the gas-phase reaction Si(OCH3)3(CH2CH2CH3) + Si(OH)(CH3)(OSiH3)2 → Si(CH3)(OSiH3)2(OSi(OCH3)2(CH2CH2CH3)) + CH3OH (second reactant: a molecular model of a silanol beside a methyl; surface modeled: a low-k organosilicate) was studied in r2SCAN-D4//ωB97X-D3(BJ) (remark: not checked against measurements), where its activation enthalpy at 298 K (from separated reactants, singlet path) equals 45.8 kJ/mol.
Within ωB97M(2)//PBE0-D3(BJ), the gas-phase reaction Al(N(CH3)2)2(CH3) → AlH(N(CH3)2)(CH3) + CH3NCH2 (remark: the same calculation in ωB97M-V missed its lab check on main-group barriers) is found to have an activation enthalpy at 298 K (one step) of 180.0 kJ/mol.
Within PBE0-D3(BJ)//ωB97X-D3(BJ), the gas-phase reaction Hf(CH3)2Cp2 + cyclo[OSiH2OSiH2OSiH2] → Hf(OSiH2OSiH2OSiH2(cyclo[CHCHCHCHCH]))(CH3)2Cp (second reactant: a molecular model of a siloxane ring of three Si; surface modeled: silica) (remark: not checked against measurements; another of the model's groups binds in the highest saddle, which may lie too low) is found to have an activation enthalpy at 298 K (from separated reactants, singlet path) of 148.5 kJ/mol.
the gas-phase reaction Ta(NEtMe)5 + NH3 → Ta(NH2)(NEtMe)4 + HNEtMe was studied in PBE0-D3(BJ) (remark: not checked against measurements; the barrier from the reactants' complex may be much higher), where its activation enthalpy at 298 K (one step, from separated reactants) equals 21.9 kJ/mol and its activation entropy at 298 K and 1 bar (one step, from separated reactants) equals -170 J/(mol K).
the gas-phase reaction Sn(tBu)(NMe2)3 + HF → SnF(NMe2)3 + isobutane was studied in PBE0-D3(BJ) (remark: not checked against measurements; the barrier from the reactants' complex may be much higher), where its activation enthalpy at 298 K (one step, from separated reactants) equals 97.5 kJ/mol and its activation entropy at 298 K and 1 bar (one step, from separated reactants) equals -155 J/(mol K).
the gas-phase abstraction Ni(EtCp)2 + OH → Ni(cyclo[C(CHCH3)CHCHCHCH])(EtCp) + H2O was studied in r2SCAN-D4//ωB97X-D3(BJ) (remark: the same calculation in ωB97M-V missed its lab check on activation energies), where its activation enthalpy at 298 K (from separated reactants, doublet path) equals -83.6 kJ/mol.
the gas-phase reaction NiCl2 + SiH4 → NiHCl + SiH3Cl was studied in CCSD(T)//PBE0-D3(BJ) (remark: not checked against measurements; the saddle lies below the separated products; the program warned about an electronic state; oxidative addition wasn't searched), where its activation enthalpy at 298 K (one step, from separated reactants) equals 49.5 kJ/mol.
the gas-phase reaction RuO4 + HOSiH2OSiH2OH → RuO3(OSiH2OSiH2OH)(OH) (path: proton relay through the neighboring OH; second reactant: a molecular model of a pair of neighbouring silanols; surface modeled: silica) was studied in CCSD(T)//ωB97X-D3(BJ) (remark: not checked against measurements; the direct proton transfer may be lower), where its activation enthalpy at 298 K (from separated reactants, singlet path) equals 120.0 kJ/mol.
Within PW6B95-D3(BJ)//ωB97X-D3(BJ), the gas-phase reaction MoCl5 + cyclo[OSiH2OSiH2OSiH2OSiH2] → Mo(OSiH2OSiH2OSiH2OSiH2Cl)Cl4 (second reactant: a molecular model of a siloxane ring of four Si; surface modeled: silica) (remark: not checked against measurements) is found to have an activation enthalpy at 298 K (from separated reactants, doublet path) of 29.9 kJ/mol.
Within r2SCAN-D4//ωB97X-D3(BJ), the reaction RhH(CO)4(g) + Si2H6(g) → Rh(SiH3)(CO)4(g) + SiH4(g) (remark: not checked against measurements) is found to have an activation enthalpy at 298 K (from separated reactants, singlet path) of 172.0 kJ/mol.
the gas-phase protolysis MoOCl3 + HI → MoOCl2I + HCl was studied in CCSD(T)//ωB97X-D3(BJ) (remark: the same calculation in ωB97M-V missed its lab check on activation energies; its basis overbinds saddles with such heavy atoms, so the barrier is probably too low), where its activation enthalpy at 298 K (from separated reactants, doublet path) equals -13.9 kJ/mol.
Within PBE0-D3(BJ), the gas-phase reaction Ta(OMe)5 + NH3 → Ta(NH2)(OMe)4 + MeOH (remark: not checked against measurements; the saddle lies below the separated products; the barrier from the reactants' complex may be much higher) is found to have an activation enthalpy at 298 K (one step, from separated reactants) of 8.1 kJ/mol and an activation entropy at 298 K and 1 bar (one step, from separated reactants) of -167 J/(mol K).